Simulation summary

At the HSE12 level, monoclinic Ta$_3$SBr$_7$ (Cm) (+1.5% axial strain in the [010] direction) shows a theoretical E$_{gap}$ of 1.87 eV.
At the GGA-PBEsol level, orthorhombic Al$_4$NAs$_3$ (Pmm2) shows a theoretical E$_{gap}$ of 0.00 eV.
At the HSE06+D3(BJ) level, trigonal Pt$_2$PdSe$_6$ (platinum palladium selenide) (P$\bar{3}$1c) shows a theoretical E$_{gap}$ of 0.00 eV.
According to M08-SO, orthorhombic Pb$_3$CdSe$_4$ (lead cadmium selenide) (Amm2) (external pressure of 1 GPa) has a theoretical E$_{gap}$ of 2.60 eV.